thallium(I) oxalate (space group P2₁/c) was studied in r2SCAN+rVV10, where its phonon free energy at 50 K equals 89 meV atom⁻¹, its phonon free energy at 100 K equals 84 meV atom⁻¹, its phonon free energy at 200 K equals 66 meV atom⁻¹, its phonon free energy at 298 K equals 40 meV atom⁻¹, its phonon free energy at 600 K equals -70 meV atom⁻¹ and its phonon free energy at 1000 K equals -266 meV atom⁻¹.
Within r2SCAN, Ba₄Nb₂WO₁₂ (space group R3m) is found to have a phonon free energy at 50 K of 58 meV atom⁻¹, a phonon free energy at 100 K of 55 meV atom⁻¹, a phonon free energy at 200 K of 43 meV atom⁻¹, a phonon free energy at 298 K of 22 meV atom⁻¹, a phonon free energy at 600 K of -80 meV atom⁻¹ and a phonon free energy at 1000 K of -271 meV atom⁻¹.
Within r2SCAN+rVV10, α-TiNBr (space group Pmmn) is found to have a phonon free energy at 50 K of 57 meV atom⁻¹, a phonon free energy at 100 K of 55 meV atom⁻¹, a phonon free energy at 200 K of 42 meV atom⁻¹, a phonon free energy at 298 K of 20 meV atom⁻¹, a phonon free energy at 600 K of -83 meV atom⁻¹ and a phonon free energy at 1000 K of -275 meV atom⁻¹.
Within r2SCAN, Ba2ZnRhO6 (space group Fm-3m) is found to have a phonon free energy at 50 K of 51 meV atom⁻¹, a phonon free energy at 100 K of 49 meV atom⁻¹, a phonon free energy at 200 K of 37 meV atom⁻¹, a phonon free energy at 298 K of 16 meV atom⁻¹, a phonon free energy at 600 K of -88 meV atom⁻¹ and a phonon free energy at 1000 K of -283 meV atom⁻¹.
Within r2SCAN, La4Al2O9 (space group P21/c) is found to have a phonon free energy at 50 K of 63 meV atom⁻¹, a phonon free energy at 100 K of 61 meV atom⁻¹, a phonon free energy at 200 K of 50 meV atom⁻¹, a phonon free energy at 298 K of 32 meV atom⁻¹, a phonon free energy at 600 K of -62 meV atom⁻¹ and a phonon free energy at 1000 K of -241 meV atom⁻¹.
Rb2Pt(CN)4 (space group Imma) was studied in r2SCAN, where its phonon free energy at 50 K equals 87 meV atom⁻¹, its phonon free energy at 100 K equals 82 meV atom⁻¹, its phonon free energy at 200 K equals 64 meV atom⁻¹, its phonon free energy at 298 K equals 38 meV atom⁻¹, its phonon free energy at 600 K equals -78 meV atom⁻¹ and its phonon free energy at 1000 K equals -283 meV atom⁻¹.
Within r2SCAN, CaMn₄Al₈ (space group I4/mmm) is found to have a phonon free energy at 50 K of 43 meV atom⁻¹, a phonon free energy at 100 K of 41 meV atom⁻¹, a phonon free energy at 200 K of 30 meV atom⁻¹, a phonon free energy at 298 K of 8 meV atom⁻¹, a phonon free energy at 600 K of -98 meV atom⁻¹ and a phonon free energy at 1000 K of -298 meV atom⁻¹.
KPb₂I₅ (space group I4/mcm) was studied in r2SCAN+rVV10, where its phonon free energy at 50 K equals 9 meV atom⁻¹, its phonon free energy at 100 K equals -4 meV atom⁻¹, its phonon free energy at 200 K equals -45 meV atom⁻¹, its phonon free energy at 298 K equals -98 meV atom⁻¹, its phonon free energy at 600 K equals -307 meV atom⁻¹ and its phonon free energy at 1000 K equals -644 meV atom⁻¹.
Rb₂ScSi₄O₁₀F (space group I4/m) was studied in r2SCAN, where its phonon free energy at 50 K equals 84 meV atom⁻¹, its phonon free energy at 100 K equals 82 meV atom⁻¹, its phonon free energy at 200 K equals 73 meV atom⁻¹, its phonon free energy at 298 K equals 56 meV atom⁻¹, its phonon free energy at 600 K equals -27 meV atom⁻¹ and its phonon free energy at 1000 K equals -189 meV atom⁻¹.
Ca2ScVO6 (space group P21/c) was studied in r2SCAN, where its phonon free energy at 50 K equals 63 meV atom⁻¹, its phonon free energy at 100 K equals 62 meV atom⁻¹, its phonon free energy at 200 K equals 54 meV atom⁻¹, its phonon free energy at 298 K equals 38 meV atom⁻¹, its phonon free energy at 600 K equals -48 meV atom⁻¹ and its phonon free energy at 1000 K equals -217 meV atom⁻¹.
ordered CdSe₀.₅S₀.₅ (space group P3m1) was studied in r2SCAN+rVV10, where its phonon free energy at 50 K equals 26 meV atom⁻¹, its phonon free energy at 100 K equals 20 meV atom⁻¹, its phonon free energy at 200 K equals -6 meV atom⁻¹, its phonon free energy at 298 K equals -42 meV atom⁻¹, its phonon free energy at 600 K equals -196 meV atom⁻¹ and its phonon free energy at 1000 K equals -459 meV atom⁻¹.
NaCl-type lanthanum monosulfide was studied in r2SCAN+rVV10, where its phonon free energy at 50 K equals 32 meV atom⁻¹, its phonon free energy at 100 K equals 28 meV atom⁻¹, its phonon free energy at 200 K equals 9 meV atom⁻¹, its phonon free energy at 298 K equals -21 meV atom⁻¹, its phonon free energy at 600 K equals -154 meV atom⁻¹ and its phonon free energy at 1000 K equals -391 meV atom⁻¹.
Zn₂SnS₄ (space group I4̄2m) was studied in r2SCAN, where its phonon free energy at 50 K equals 38 meV atom⁻¹, its phonon free energy at 100 K equals 35 meV atom⁻¹, its phonon free energy at 200 K equals 18 meV atom⁻¹, its phonon free energy at 298 K equals -9 meV atom⁻¹, its phonon free energy at 600 K equals -132 meV atom⁻¹ and its phonon free energy at 1000 K equals -355 meV atom⁻¹.
BaYCoMnO₅ (space group Cm) was studied in r2SCAN+U, where its phonon free energy at 50 K equals 51 meV atom⁻¹, its phonon free energy at 100 K equals 49 meV atom⁻¹, its phonon free energy at 200 K equals 37 meV atom⁻¹, its phonon free energy at 298 K equals 17 meV atom⁻¹, its phonon free energy at 600 K equals -85 meV atom⁻¹ and its phonon free energy at 1000 K equals -278 meV atom⁻¹.
Within r2SCAN, Cr2GaC (space group P63/mmc) is found to have a phonon free energy at 50 K of 59 meV atom⁻¹, a phonon free energy at 100 K of 57 meV atom⁻¹, a phonon free energy at 200 K of 47 meV atom⁻¹, a phonon free energy at 298 K of 28 meV atom⁻¹, a phonon free energy at 600 K of -67 meV atom⁻¹ and a phonon free energy at 1000 K of -250 meV atom⁻¹.
Within r2SCAN+U, NiSbAsO₆ (space group P3̄1c) is found to have a phonon free energy at 50 K of 78 meV atom⁻¹, a phonon free energy at 100 K of 77 meV atom⁻¹, a phonon free energy at 200 K of 71 meV atom⁻¹, a phonon free energy at 298 K of 58 meV atom⁻¹, a phonon free energy at 600 K of -15 meV atom⁻¹ and a phonon free energy at 1000 K of -165 meV atom⁻¹.
Within r2SCAN, rubidium ozonide (space group P2₁/c) is found to have a phonon free energy at 50 K of 55 meV atom⁻¹, a phonon free energy at 100 K of 49 meV atom⁻¹, a phonon free energy at 200 K of 28 meV atom⁻¹, a phonon free energy at 298 K of -2 meV atom⁻¹, a phonon free energy at 600 K of -133 meV atom⁻¹ and a phonon free energy at 1000 K of -361 meV atom⁻¹.
Within r2SCAN+rVV10, CeSe₂S (space group P2₁/m) is found to have a phonon free energy at 50 K of 27 meV atom⁻¹, a phonon free energy at 100 K of 22 meV atom⁻¹, a phonon free energy at 200 K of -2 meV atom⁻¹, a phonon free energy at 298 K of -36 meV atom⁻¹, a phonon free energy at 600 K of -184 meV atom⁻¹ and a phonon free energy at 1000 K of -439 meV atom⁻¹.
Within r2SCAN, MoRu₇ (space group P6̄m2) is found to have a phonon free energy at 50 K of 36 meV atom⁻¹, a phonon free energy at 100 K of 34 meV atom⁻¹, a phonon free energy at 200 K of 20 meV atom⁻¹, a phonon free energy at 298 K of -4 meV atom⁻¹, a phonon free energy at 600 K of -122 meV atom⁻¹ and a phonon free energy at 1000 K of -337 meV atom⁻¹.
Within r2SCAN+U, UGeO4 (space group I41/a) is found to have a phonon free energy at 50 K of 67 meV atom⁻¹, a phonon free energy at 100 K of 66 meV atom⁻¹, a phonon free energy at 200 K of 56 meV atom⁻¹, a phonon free energy at 298 K of 39 meV atom⁻¹, a phonon free energy at 600 K of -48 meV atom⁻¹ and a phonon free energy at 1000 K of -219 meV atom⁻¹.
Sr2Ge3O8 (space group C2/m) was studied in r2SCAN, where its phonon free energy at 50 K equals 69 meV atom⁻¹, its phonon free energy at 100 K equals 68 meV atom⁻¹, its phonon free energy at 200 K equals 59 meV atom⁻¹, its phonon free energy at 298 K equals 44 meV atom⁻¹, its phonon free energy at 600 K equals -40 meV atom⁻¹ and its phonon free energy at 1000 K equals -205 meV atom⁻¹.
La₂Pd₂AsPO₂ (space group P4mm) was studied in r2SCAN, where its phonon free energy at 50 K equals 36 meV atom⁻¹, its phonon free energy at 100 K equals 32 meV atom⁻¹, its phonon free energy at 200 K equals 13 meV atom⁻¹, its phonon free energy at 298 K equals -16 meV atom⁻¹, its phonon free energy at 600 K equals -146 meV atom⁻¹ and its phonon free energy at 1000 K equals -377 meV atom⁻¹.
Ag3P2O7 (space group Imma) was studied in r2SCAN, where its phonon free energy at 50 K equals 76 meV atom⁻¹, its phonon free energy at 100 K equals 72 meV atom⁻¹, its phonon free energy at 200 K equals 58 meV atom⁻¹, its phonon free energy at 298 K equals 37 meV atom⁻¹, its phonon free energy at 600 K equals -63 meV atom⁻¹ and its phonon free energy at 1000 K equals -247 meV atom⁻¹.
Within r2SCAN+U, monoclinic perovskite bismuth manganite (space group C2/c) is found to have a phonon free energy at 50 K of 55 meV atom⁻¹, a phonon free energy at 100 K of 53 meV atom⁻¹, a phonon free energy at 200 K of 41 meV atom⁻¹, a phonon free energy at 298 K of 21 meV atom⁻¹, a phonon free energy at 600 K of -80 meV atom⁻¹ and a phonon free energy at 1000 K of -269 meV atom⁻¹.
Within r2SCAN+rVV10, AgInSiSe₄ (space group I4̄) is found to have a phonon free energy at 50 K of 29 meV atom⁻¹, a phonon free energy at 100 K of 23 meV atom⁻¹, a phonon free energy at 200 K of -1 meV atom⁻¹, a phonon free energy at 298 K of -36 meV atom⁻¹, a phonon free energy at 600 K of -186 meV atom⁻¹ and a phonon free energy at 1000 K of -444 meV atom⁻¹.
TmCuSi (space group P6₃/mmc) was studied in r2SCAN, where its phonon free energy at 50 K equals 33 meV atom⁻¹, its phonon free energy at 100 K equals 28 meV atom⁻¹, its phonon free energy at 200 K equals 9 meV atom⁻¹, its phonon free energy at 298 K equals -21 meV atom⁻¹, its phonon free energy at 600 K equals -155 meV atom⁻¹ and its phonon free energy at 1000 K equals -393 meV atom⁻¹.
Within r2SCAN, SrCu2O2 (space group I41/amd) is found to have a phonon free energy at 50 K of 46 meV atom⁻¹, a phonon free energy at 100 K of 42 meV atom⁻¹, a phonon free energy at 200 K of 25 meV atom⁻¹, a phonon free energy at 298 K of -2 meV atom⁻¹, a phonon free energy at 600 K of -124 meV atom⁻¹ and a phonon free energy at 1000 K of -342 meV atom⁻¹.
Within r2SCAN+U, cesium manganate (space group Pnma) is found to have a phonon free energy at 50 K of 54 meV atom⁻¹, a phonon free energy at 100 K of 48 meV atom⁻¹, a phonon free energy at 200 K of 27 meV atom⁻¹, a phonon free energy at 298 K of -3 meV atom⁻¹, a phonon free energy at 600 K of -133 meV atom⁻¹ and a phonon free energy at 1000 K of -360 meV atom⁻¹.
Within r2SCAN+U, Sr₃FeRhO₆ (space group R3̄c) is found to have a phonon free energy at 50 K of 56 meV atom⁻¹, a phonon free energy at 100 K of 54 meV atom⁻¹, a phonon free energy at 200 K of 43 meV atom⁻¹, a phonon free energy at 298 K of 25 meV atom⁻¹, a phonon free energy at 600 K of -71 meV atom⁻¹ and a phonon free energy at 1000 K of -255 meV atom⁻¹.
Within r2SCAN, SrCu(SeO₃)₂ (space group C2/c) is found to have a phonon free energy at 50 K of 63 meV atom⁻¹, a phonon free energy at 100 K of 60 meV atom⁻¹, a phonon free energy at 200 K of 48 meV atom⁻¹, a phonon free energy at 298 K of 27 meV atom⁻¹, a phonon free energy at 600 K of -72 meV atom⁻¹ and a phonon free energy at 1000 K of -260 meV atom⁻¹.
Within r2SCAN, Sc₃Te₂S₂ (space group C2/m) is found to have a phonon free energy at 50 K of 33 meV atom⁻¹, a phonon free energy at 100 K of 29 meV atom⁻¹, a phonon free energy at 200 K of 12 meV atom⁻¹, a phonon free energy at 298 K of -17 meV atom⁻¹, a phonon free energy at 600 K of -146 meV atom⁻¹ and a phonon free energy at 1000 K of -377 meV atom⁻¹.
ZnGaVO₄ (space group C2/m) was studied in r2SCAN+U, where its phonon free energy at 50 K equals 68 meV atom⁻¹, its phonon free energy at 100 K equals 67 meV atom⁻¹, its phonon free energy at 200 K equals 60 meV atom⁻¹, its phonon free energy at 298 K equals 46 meV atom⁻¹, its phonon free energy at 600 K equals -34 meV atom⁻¹ and its phonon free energy at 1000 K equals -195 meV atom⁻¹.